Simulation summary

r²SCAN molecular dynamics predicts that the recoil ejection of Cl from the surface of initially bare NiAl(110), then modified (added Cl: 8.7 per nm²) (kick along the outward normal to the Cl atom, which has 1 Cl-Ni and 2 Cl-Al bonds to the surface and is outermost, 0.92 nm² cell at 0 K) (remark: not checked against measurements) has an outward kinetic energy of escaped chlorine (estimated, 4.08 eV recoil) of 0.33 eV and an outward kinetic energy of escaped chlorine (estimated, 5.325 eV recoil) of 1.50 eV.